First-principles data

SevenNet-l3i5 (machine-learned potential) predicts that the neutral point defect V$_{\mathrm{O}}$ (site 2 of 6) in Zn$_2$MgO$_3$ (Cm, #8) (vs. pure elements, 36 atoms/cell) has a defect formation enthalpy ΔH$_f$ of 4.58 eV. r2SCAN+rVV10 gives MgNb₂O₉PbSr₂ (P-3m1) (remark: doubtful) a hole effective mass m$_h$* harmonically averaged over directions of 1.395 m0. DFT (PBE) predicts that Cu (111) (thickness t = 12.6 Å) has a DOS near E$_F$ (about ±0.2 eV) of 0.322 states/eV per atom. r2SCAN meta-GGA predicts that ZnMgSr$_4$N$_4$ (100) (Cmmm, #65) (thickness t = 5.4 Å) has an E$_{vac}$ − E$_{VBM}$ of 3.00 eV. r2SCAN meta-GGA predicts that Ga4P3N (P3m1) (remark: doubtful: it includes the strain energy of another functional's geometry) has a mixing energy relative to GaN and GaP in the P63mc structure of 195.4 meV atom⁻¹. DFT (PBE) predicts that the point defect Fe$_{\mathrm{Ga}}$ in GaAs (substituted fraction x = 1/16) has a unit-cell parameter a of 5.733 angstrom, a mean dopant–neighbour distance over the 4 closest atoms of 2.402 angstrom and a volumetric strain based on volume per atom of -0.580 %. BLYP gives PbAl (100) (C2/m, #12) (thickness t = 10.6 Å) a DOS near E$_F$ (about ±0.2 eV) of 0.598 states/eV per atom. DFT (PBEsol) gives WHfO$_4$ (P2$_1$, #4) a calculated largest energy gap near the Fermi level of 2.556 eV and a calculated gap between the highest occupied and lowest unoccupied levels of 0.070 eV. optB86b-vdW gives C₂GaV (R3m) a hole effective mass m$_h$* harmonically averaged over directions of 0.837 m0. DFT (PBEsol) gives Cu$_4$Ag$_3$Pt (11-20) (R3m, #160) (thickness t = 4.1 Å) a workfunction of 4.62 eV. PET-MAD-S 1.6+D3(BJ) (machine-learned potential) predicts that Ga$_2$BaAs$_2$ (010) (P2$_1$/c, #14) (thickness t = 20.2 Å) has a surface formation energy of 1.01 J/m2. r2SCAN meta-GGA gives the point defect Bi$_{\mathrm{Hf}}$ in Mg$_2$GeHfO$_6$ (R3, #146) (substituted fraction x = 1/4) a unit-cell parameter a of 5.171 angstrom, a c of 13.78 angstrom, a mean dopant–neighbour distance over the 6 closest atoms of 2.227 angstrom and a volumetric strain based on volume per atom of 1.115 %. r2SCAN+D3(BJ) gives VMoS$_4$ (P-6m2, #187) a DOS near E$_F$ (about ±0.4 eV) of 0.168 states/eV per atom, a spin polarization ratio near the Fermi energy of -56.26 % and a highest spin magnetic moment among all atomic sites of 1.002 Bohr magnetons. WC predicts that GaAlY$_2$O$_6$ (R-3, #148) has an average electron effective mass of 1.88 m0. DFT (PBE) predicts that a sheet of Al2InGaSe4 (remark: doubtful) has a hole effective mass m$_h$* harmonically averaged over directions of 8.010 m0. DFT (PBE) gives a neutral C vacancy (next to 3 Nb and 3 Ti) in TiNb3Al2C2 (P3m1) (32-atom cell) an avg. 1NN radial relaxation around the defect (+ outward, − inward) of 0.042 angstrom and a maximum atomic displacement in the host lattice of 0.056 angstrom.